{"compound": "Sr₂SbSnP(010) surface", "space_group": "P2₁/m, No. 11", "system": "4.4-Å-thick slab", "method": "HISS", "electron affinity [eV]": 3.18}